Simulation summary

At the hybrid DFT (HSE06) level, Hf-site Sb (Sb$_{Hf}$) in HfZrO$_4$ (Pc) (polar orthorhombic phase, Hf and Zr in alternate (001) planes, charge 0, spin 1/2, about C1 symmetry, nucleus: Sb with 6 O at 2.02 to 2.33 Å, part of the defect and with the most spin) (remark: this charge is never the stable one) shows a C$_Q$(¹²¹Sb) of -85.8 MHz, a nuclear quadrupole coupling asymmetry η of 0.88, a spin-up minus spin-down electron count in the atom's Voronoi cell of 0.338 electrons, a site-projected net spin of s character (PAW sphere) of 0.352 electrons, a p-projected spin magnetization within the atom's PAW sphere of 0.040 electrons and a d-orbital spin population in the atom's PAW sphere of -0.002 electrons.